Computed values

| Compound | Functional | Remark | Result |
|---|---|---|---|
| non-crystalline Ga0.3Mg0.3Al0.2Zn0.2O1.25 | r²SCAN+rVV10 | a learned potential made the glass | mass density (ρ) 4.077 g/cm^3; Young's modulus 103 GPa; mean coordination of the cations 4.33; average bond length 1.917 Å; per-atom formation energy -2.42 eV/atom |
| a-Co62P17Y21 | r2SCAN | a learned potential made the glass | mass density (ρ) 6.759 g/cm^3; average coordination number 11.5; average bond length 2.716 Å; per-atom formation energy -0.341 eV/atom |
| non-crystalline Ag5Si11Te84 | r²SCAN+rVV10 | a learned potential made the glass | mass density (ρ) 5.535 g/cm^3; Young's modulus 21.2 GPa; average coordination number 2.64; average bond length 2.757 Å; per-atom formation energy 0.0781 eV/atom |
| non-crystalline As44Ga20Se36 | r²SCAN+rVV10 | a learned potential made the glass | mass density (ρ) 4.709 g/cm^3; Young's modulus 28.7 GPa; average coordination number 3.04; average bond length 2.456 Å; per-atom formation energy -0.220 eV/atom |
| non-crystalline Se53Si47 | r²SCAN+rVV10 | a learned potential made the glass | mass density (ρ) 3.255 g/cm^3; Young's modulus 29.6 GPa; average coordination number 2.95; average bond length 2.317 Å; per-atom formation energy -0.260 eV/atom |
| non-crystalline Al0.52Zr0.31Si0.17O1.74 | r²SCAN+rVV10 | a learned potential made the glass | mass density (ρ) 3.767 g/cm^3; Young's modulus 128 GPa; mean coordination of the cations 4.97; average bond length 1.901 Å; per-atom formation energy -3.29 eV/atom |
| amorphous Fe60B26Nb14 | r2SCAN | a learned potential made the glass | mass density (ρ) 7.444 g/cm^3; average coordination number 11.9; average bond length 2.503 Å; per-atom formation energy -0.0328 eV/atom |
| non-crystalline As35Ge30Se35 | r²SCAN+rVV10 | a learned potential made the glass | mass density (ρ) 4.707 g/cm^3; Young's modulus 30.0 GPa; average coordination number 2.95; average bond length 2.454 Å; per-atom formation energy -0.0371 eV/atom |
| non-crystalline Ag9Ge25Sb31Te35 | r²SCAN+rVV10 | a learned potential made the glass | mass density (ρ) 6.025 g/cm^3; Young's modulus 32.6 GPa; average coordination number 3.42; average bond length 2.781 Å; per-atom formation energy 0.0800 eV/atom |
| amorphous Si44Y33La16Sc7 oxide | a learned potential | - | mass density (ρ) 4.173 g/cm^3; atomic number density ρ_0 72.29 atoms/nm³; average cation CN 5.552 |
| non-crystalline Al0.95La0.05O1.5 | r²SCAN+rVV10 | a learned potential made the glass | mass density (ρ) 3.397 g/cm^3; Young's modulus 145 GPa; mean coordination of the cations 4.78; average bond length 1.870 Å; per-atom formation energy -3.25 eV/atom |
| non-crystalline B0.41Al0.33Si0.26OxNy (N/(N+O) = 0.25) | r²SCAN+rVV10 | a learned potential made the glass | mass density (ρ) 2.458 g/cm^3; Young's modulus 89.3 GPa; mean coordination of the cations 3.67; average bond length 1.636 Å; per-atom formation energy -2.34 eV/atom |
| amorphous Sn68In21Zn11 oxide | r²SCAN+rVV10 | a learned potential made the glass | mass density (ρ) 6.638 g/cm^3; Young's modulus 122 GPa; mean coordination of the cations 5.67; average bond length 2.082 Å; per-atom formation energy -1.74 eV/atom |
| non-crystalline Al0.55Si0.45OxNy (N/(N+O) = 0.29) | r²SCAN+rVV10 | a learned potential made the glass | mass density (ρ) 2.912 g/cm^3; Young's modulus 158 GPa; mean coordination of the cations 4.13; average bond length 1.759 Å; per-atom formation energy -2.48 eV/atom |
| non-crystalline Si0.61Ta0.39O2.195 | a learned potential | - | mass density (ρ) 4.034 g/cm^3; atomic number density ρ_0 63.19 atoms/nm³; average cation CN 4.485 |
| amorphous Si10Te90 | r²SCAN+rVV10 | a learned potential made the glass | mass density (ρ) 5.342 g/cm^3; Young's modulus 17.9 GPa; average coordination number 2.36; average bond length 2.731 Å; per-atom formation energy 0.0931 eV/atom |